First-principles data

* 1L MoSSe (Se side down) on a Nb2CS2 electrode: r2SCAN+rVV10 with HSE06 band edges (remark: this method failed a lab check: a barrier's change between two contacts, against spectra) electron injection barrier 1.72 eV, hole injection barrier 0.224 eV
* Fm-3m Cu(111) on Pm-3m YbHg(111): r2SCAN+rVV10 ideal work of separation (W_sep) 2.34 J m-2, shortest interatomic distance across the interface 2.64 angstrom, contact potential Vc 1.21 eV
* X1-La2SiO5(100) deposited on M'-GdTaO4(010): r2SCAN+rVV10 ideal work of separation (W_sep) 1.43 J m-2, shortest interatomic distance across the interface 2.25 angstrom, dipole potential step across the interface -2.30 eV
* interface between C49-TiSi2 and In2AsP(110): r2SCAN with HSE06 band edges (remark: this method failed a lab check: a barrier's change between two contacts on one III–V crystal; this method failed a lab check: a barrier's change between two nitrides or other such compounds on Si or Ge) electron injection barrier 0.00127 eV, hole injection barrier 0.750 eV
* P63mc CdBr2(0001) [4H polytype] on P-1 In4Sn3O12(001): r2SCAN+rVV10 with HSE06 band edges Ev(CdBr2) - Ev(In4Sn3O12) -0.100 eV, Ec(CdBr2) - Ec(In4Sn3O12) 1.01 eV
* Sc6Zn2N (Fm-3m, cubic): r²SCAN net magnetic moment μ 0.00 Bohr magnetons per atom
* GaN/In0.1875Ga0.8125N on GaN(0001): HSE06 + spin-orbit coupling Ec(In0.1875Ga0.8125N) - Ec(GaN) -0.535 eV, computed band gap of GaN 3.22 eV, computed band gap of In0.1875Ga0.8125N 2.39 eV
* In0.25Al0.1875Ga0.5625N/In0.125Ga0.875N on GaN(0001): HSE06 + spin-orbit coupling (remark: this method failed a lab check: barrier for holes) Ev(In0.25Al0.1875Ga0.5625N) - Ev(In0.125Ga0.875N) -0.0493 eV
* orthorhombic FeAl6(001) deposited on cubic ZnS(110): r2SCAN+rVV10 (remark: this method failed a lab check: work of separation) ideal work of separation (W_sep) 0.952 J m-2
* hexagonal AlN(11-20)/monoclinic BiVO4(010) heterojunction: r2SCAN+rVV10 with HSE06 band edges Ev(AlN) - Ev(BiVO4) 0.218 eV, Ec(AlN) - Ec(BiVO4) 2.72 eV
* PbTiO3–CaHfO3 heterointerface grown on GdScO3(001): a dielectric-dependent hybrid + spin-orbit coupling (remark: this method failed a lab check: barrier for electrons) Ec(CaHfO3) - Ec(PbTiO3) 2.87 eV
* cubic BaZrO3(100)/rock-salt MgO(100) heterojunction: r2SCAN+rVV10 with HSE06 band edges Ev(BaZrO3) - Ev(MgO) -0.262 eV, Ec(BaZrO3) - Ec(MgO) -2.28 eV
* tetragonal CrO2(100) deposited on TiSi2(001) [Cmcm]: r2SCAN+rVV10 ideal work of separation (W_sep) 2.94 J m-2, shortest interatomic distance across the interface 1.69 angstrom, contact potential Vc 2.03 eV
* trigonal La2O3(0001)/tetragonal SnF4(001) heterojunction: r2SCAN+rVV10 with HSE06 band edges Ev(La2O3) - Ev(SnF4) 4.72 eV, Ec(La2O3) - Ec(SnF4) 4.45 eV
* YHf7TaAl3 (P4mm): r²SCAN mass density 10.79 g/cc, atomisation energy per atom 5.78 eV/atom, Fermi-level density of states 0.913 per eV per atom
* Fm-3m K2Te(111) on Cmcm Ta3N5(110): r2SCAN+rVV10 ideal work of separation (W_sep) 0.529 J m-2, shortest interatomic distance across the interface 2.77 angstrom, dipole potential step across the interface -2.06 eV
* Ga gate on amorphous Al2O3: r2SCAN with HSE06 band edges (remark: a learned potential made the glass; doubtful) hole injection barrier 4.38 eV
* trigonal MgCl2(0001)/hexagonal CdS(11-20) heterojunction: r2SCAN+rVV10 with HSE06 band edges Ev(MgCl2) - Ev(CdS) -2.36 eV, Ec(MgCl2) - Ec(CdS) 2.45 eV
* monolayer WSSe (S side down) on Mo(111): r2SCAN+rVV10 (remark: the sheet didn't stay whole) unrelaxed work of adhesion 2.02 J m-2, height of the monolayer above the substrate surface 1.83 angstrom, WF of the contact 4.03 eV, sheet-induced vacuum level shift 0.0450 eV
* MgHf2Os (Fm-3m, cubic): r²SCAN net magnetic moment μ 0.00 Bohr magnetons per atom
* Fm-3m CaF2(111) on Fm-3m BaO(100): r2SCAN+rVV10 ideal work of separation (W_sep) 0.302 J m-2, shortest interatomic distance across the interface 2.89 angstrom, dipole potential step across the interface 0.115 eV
* orthorhombic V2C(010)/trigonal CaCd2As2(0001) contact: r2SCAN+rVV10 with HSE06 band edges (remark: this method failed a lab check: a barrier's change between two metals on one substrate) electron injection barrier 0.166 eV, hole injection barrier 0.739 eV
* V(110) bonded to SrO-terminated SrTiO3(001): r2SCAN+rVV10 (remark: this method failed a lab check: a work of adhesion's change between two substrates) separation work 1.53 J m-2, interfacial work of adhesion (bounded above by 2γ of the metal) 1.53 J m-2, angle of contact 118 deg
* hexagonal Hf(0001) deposited on orthorhombic PtSi(101): r2SCAN+rVV10 ideal work of separation (W_sep) 4.32 J m-2, shortest interatomic distance across the interface 2.60 angstrom, contact potential Vc -0.393 eV